In$_4$GaAs$_5$(11$\bar{2}$0) (#160), 8.5 Å film
functional: PBEsol
γ$_{surf}$: 0.5 J m⁻²

Cd$_2$SPo (#122), Bi substitutional on Po, 1 in 8
functional: r2SCAN
total magnetic moment per cell: 0.999 μ_B
largest on-site spin moment: 0.253 μ_B

VMoNi$_8$ (#83)
functional: r2SCAN
polycrystalline transverse sound velocity: 3.219 km/s
Debye temperature from elastic constants: 482.0 K

PdAu$_3$ (#25), neutral Pd vacancy, 32-atom cell, Au-rich
functional: HSE06
remark: doubtful: it includes the strain energy of another functional's geometry
formation energy: 0.7 eV

Mg$_2$Pt$_4$AlSi$_3$ (#115), neutral Al vacancy, 40-atom cell
functional: SCAN+rVV10
density of states N(E) averaged over approximately E$_F$ ± 0.4 eV: 0.377 states/eV per atom

Pb$_2$SeTe(1 0 1) (#129), 8.4 Å film
functional: r2SCAN
electron affinity χ: 3.8 eV

HgSb$_2$S$_2$Cl$_2$ (#12)
functional: PBEsol
mean S–neighbor distance (3 nearest neighbors): 2.604 angstrom

Sr2Sn, (001) film, about 10 Å thick
functional: PBEsol
lattice parameter a: 5.353 angstrom
lattice parameter b: 8.197 angstrom
avg. NN distance r$_{NN}$: 3.298 angstrom
geometric thickness (center to center of the outermost atoms): 8.288 angstrom

Nb$_2$WCo$_4$Cu (#47)
functional: r2SCAN
theoretical band-gap energy: 0.0 eV

CaLa3Se4 (Cmmm), S substituting for Se (next to 2 Ca and 4 La), 1 in 16
functional: HSE06
remark: doubtful: it includes the strain energy of another functional's geometry
substitution energy: -0.2 eV

NbPt$_6$Ni$_2$, film, in (100) orientation,, about 11 Å thick (on the ordered crystal's own axes), with Ir for the outermost Pt
functional: PBEsol
density of states N(E) averaged over approximately E$_F$ ± 0.2 eV: 1.141 states/eV per atom

InGaPAs (#115)
functional: HSE06
theoretical maximum bandgap in the neighbourhood of the Fermi energy: 1.227 eV
theoretical gap between the highest occupied and lowest unoccupied levels: 1.227 eV

CsRbBr$_2$F$_2$(1 0 0) (#107), 4.2 Å film
functional: HSEsol+SOC
electron affinity χ: 2.0 eV

WSnS3Te (Imm2), (010) surface, 8.7 Å film
functional: PET-OMAD-S (machine-learned potential)
γ$_{surf}$: 0.2 J m⁻²

Si$_5$CGe$_4$ (#82)
functional: PBEsol
hole effective mass (harmonic mean over directions): 0.264 m₀

iodine (I) (#5), substitutional Cl dopant (site 3 of 4), 1 in 24
functional: rVV10
remark: doubtful
lattice parameter a: 7.690 angstrom
cell parameter along the c axis: 14.69 angstrom
average distance from the impurity site to the 2 nearest atoms: 2.768 angstrom
lattice volume change on a per-atom basis: -1.588 %